- Ba3BeON2 (space group #123): r2SCAN meta-GGA magnitude of the O quadrupole coupling constant 1.20 MHz, highest pure quadrupole resonance frequency of oxygen 0.361 MHz, Vzz(N) -0.71 ×10²¹ V/m², EFG asymmetry parameter η at the N site 0.00, magnitude of the N quadrupole coupling constant 0.349 MHz, highest pure quadrupole resonance frequency of nitrogen 0.261 MHz
- Y2TiPt3Si4 (space group #115): r2SCAN meta-GGA electronic DOS at the Fermi energy 0.32 per eV per atom